BEEF-vdW on rev-vdW-DF2 geometries run on uncoated AlN(10-10) substrate, ordered monolayer of the phosphonic acid C6H2F5O3P (R-PO(OH)2 → RPO3H* + H*, R = pentafluorophenyl, H* on a surface anion), areal density 3.24 nm⁻², 2-molecule supercell (remark: this kind of calculation missed its lab check; such changes were mostly too negative; protons moved, so the layer isn't quite the equation's product) finished: work function change upon coating (vacuum level shift, no band bending) = 2.52 eV
r2SCAN+rVV10 on rev-vdW-DF2 geometries run on (110) face of bare tantalum, ordered monolayer of the carboxylic acid C13H10O2 (R-COOH → RCOO* + ½ H2, R = biphenyl-4-yl), areal density 3.72 nm⁻², 2-molecule supercell (remark: this kind of calculation missed its lab check; such changes were mostly too negative; a carboxylate has bent over, and binds through its carbon too) finished: work function shift relative to the uncoated surface = -1.42 eV
BEEF-vdW on rev-vdW-DF2 geometries run on (111) face of bare iridium, ordered monolayer of the sulfonic acid C18H38O3S (R-SO3H → RSO3* + ½ H2, R = octadecyl), areal density 5.24 nm⁻², 1-molecule supercell (remark: this kind of calculation missed its lab check; such changes were mostly too negative) finished: work function shift relative to the uncoated surface = -3.28 eV
r2SCAN+rVV10 on rev-vdW-DF2 geometries run on (0001) face of bare titanium, ordered monolayer of the carboxylic acid C5H10O2 (R-COOH → RCOO* + ½ H2, R = butyl), areal density 5.39 nm⁻², 2-molecule supercell (remark: this kind of calculation missed its lab check; r2SCAN+rVV10's magnetism here may be an artefact; such changes were mostly too negative; a carboxylate has bent over, and binds through its carbon too; without spin, though the layer may be magnetic) finished: work function shift relative to the uncoated surface = -1.69 eV